First-principles data

crystal & space group & case & method & remark & result \\
\hline
MgAg$_2$GeO$_4$ (100) & I$\bar{4}$ & slab thickness = 7.5 Å & r2SCAN meta-GGA & - & surface energy σ 1.1 J m⁻² \\
Pb$_4$Se$_3$Te & P2$_1$/m & - & r2SCAN meta-GGA & - & V/N 31 Å3/atom \\
RuIr$_2$Co & I$\bar{4}$m2 & V$_{\mathrm{Co}}^{0}$, periodic cell with 32 atoms & r2SCAN meta-GGA & - & mean radial shift ⟨Δr⟩ of the defect's first neighbours (negative if inward) 0.001 Å; maximum host-atom displacement 0.029 Å \\
SiS2 & - & sheet & WC & - & ionization potential (IP) 6.5 eV \\
TiSnPt$_2$Se$_8$ & C2/m & Sn$_{\mathrm{i}}^{0}$, periodic cell with 24 atoms & HSE06 hybrid DFT & - & electronic density of states near the Fermi level (within about 0.4 eV) 0.195 states/eV per atom \\
TaPt$_2$ & - & film with its surfaces parallel to the (001) planes, ~8 Å thick ({11-20} of the parent hexagonal lattice), outermost Ta replaced by V & r2SCAN meta-GGA & - & electronic density of states near the Fermi level (within about 0.2 eV) 0.596 states/eV per atom \\
Fe$_2$CoPt$_3$Ni$_2$ & Pmmm & Al$_{\mathrm{Fe}}$, site fraction 1/8 & PET-OMat-S (machine-learned potential) & - & substitution energy E$_{sub}$ -1.5 eV \\
MoO3-II & P21/m & Bi substituting for Mo, 25% Bi & r2SCAN meta-GGA & doubtful: differences from other cells or methods may come from unequal k-meshes, smearings or other settings & largest local spin magnetic moment μ$_{spin}$ 0.559 Bohr magnetons \\